DFT results

bare TiN(100) substrate compared with an amorphous Si3N4 substrate exposing 4.3 NH2 and 4.3 NH sites per nm², initial uptake of RuO4 after the inhibitor butylamine (100 Pa; a layer with a one-molecule gap in each cell wherever it stays), P_prec = 10 Pa
functional: transition-state theory on optB88-vdW//r2SCAN+rVV10 (no better than guessing on published processes)
remark: r2SCAN+rVV10 missed its lab check on sticking probabilities; first steps on ideal surfaces, not a film's selectivity; one patch of a glass that a learned potential made; the slab has a lower form; this approach missed its lab check on selectivity; uptake on Si3N4 is rough; uptake on TiN(100) is rough
log₁₀ of the uptake selectivity ratio, TiN(100) over Si3N4, at 150 °C: 4.8
log₁₀ of the uptake selectivity ratio, TiN(100) over Si3N4, at 250 °C: 4.7